First-principles data

formula	symmetry	case	method	a-axis lattice thermal conductivity of a single 100 nm grain [W m⁻¹ K⁻¹]	intragrain lattice thermal conductivity along b for a grain size of 100 nm [W m⁻¹ K⁻¹]	phonon thermal conductivity in the c direction inside one 100 nm grain [W m⁻¹ K⁻¹]
Mn₂HPO₃F₂	Pnma	absolute temperature 300 K	r2SCAN+U	2.7	2.9	2.3
GdTlS₂	R3̄m	absolute temperature 300 K	r2SCAN+rVV10	2.0	2.0	0.95